{"formula": "Ni5Li4Ga", "sg": "P4/m", "case": "(110) surface, 4.4 Å film", "xc": "DFT-PBE", "computed band gap [eV]": 0.00}
{"formula": "MgZnTe₂", "sg": "P3m1", "xc": "WC", "computed band gap [eV]": 1.26}